Computed values

Task: estimate the r2SCAN result for lanthanum palladium zinc germanide (La2Pd4ZnGe3) [P-4m2].
Answer: La 5d projected DOS at the Fermi level (states/eV per La atom) 0.77, La 4f projected DOS at the Fermi level (states/eV per La atom) 0.085, Pd 4d projected DOS at the Fermi level (states/eV per Pd atom) 0.27, Zn 3d projected DOS at the Fermi level (states/eV per Zn atom) 0.009, Ge 4s projected DOS at the Fermi level (states/eV per Ge atom) 0.037 and Ge 4p projected DOS at the Fermi level (states/eV per Ge atom) 0.53

Q: What does r²SCAN+rVV10 give for C14H15O22S4Sc3 [P-1]?
A: The enthalpy of formation is -1.2 eV/atom.